First-principles data

- hydroxylated α-cristobalite SiO2(101) (single silanols, 4.9 OH/nm²), band of the O-H stretch of weakly hydrogen-bonded OH bonded to Si (the higher in wavenumber of 2 such; 2 modes per cell) at the reacting site before the step O-SiMe3* + ZrCl4 → O-ZrCl3* + SiMe3Cl (earlier: SiMe3(NMe2) binds at O-H and loses NMe2 as HNMe2), cell area 1.6 nm²: r2SCAN+rVV10 average length of the stretching bonds 0.965 Å, longitudinal interatomic force constant (Cartesian IFC) of the bond 48.6 eV/Å², hydrogen-bonded H···O separation 2.42 Å